When orthorhombic AlAuGa<sub>2</sub>Ir<sub>2</sub>Ti<sub>3</sub> (Amm2) is calculated with HISS, the density of states within about 0.2 eV of the Fermi level is 0.230 states/eV per atom. We ran r2SCAN-L on L12 InNi<sub>3</sub> (uniaxial strain ε = +2% along [110]) and found that its density of states within about 0.2 eV of the Fermi level is 0.825 states/eV per atom, its mean Fermi velocity is 2.648 10⁵ m/s, its spin polarisation near the Fermi level is -62.47 % and its largest spin moment on one atom is 0.309 μB. When orthorhombic GaMgRu (Pmmm) (under biaxial strain of +2.4% in the (100) plane) is calculated with hybrid DFT (HSE06), the density of states within about 0.2 eV of the Fermi level is 0.450 states/eV per atom, the mean Fermi velocity is 5.796 10⁵ m/s, the energy relative to the unstrained cell is 10.94 meV/atom and the mean in-plane stress, positive in tension is 3.767 GPa. When orthorhombic AlPt<sub>5</sub> (Cmmm) is calculated with WC, the density of states within about 0.2 eV of the Fermi level is 0.822 states/eV per atom. We ran r2SCAN+D3(BJ) on hexagonal GaPt<sub>5</sub> (P-62m) and found that its density of states within about 0.2 eV of the Fermi level is 0.952 states/eV per atom. When TaMoRhPt (Pmmm) is calculated with DFT (r2SCAN), the density of states within about 0.2 eV of the Fermi level is 0.467 states/eV per atom and the mean Fermi velocity is 6.411 10⁵ m/s. We ran revTPSS on tetragonal NiTa<sub>2</sub> (I4/mmm) and found that its density of states within about 0.2 eV of the Fermi level is 0.970 states/eV per atom and its mean Fermi velocity is 3.802 10⁵ m/s. We ran optB88-vdW on monoclinic Ir<sub>5</sub>RhSi<sub>4</sub> (C2/m) (+3.6% biaxial strain in (001), no Poisson relaxation) and found that its density of states within about 0.2 eV of the Fermi level is 0.249 states/eV per atom.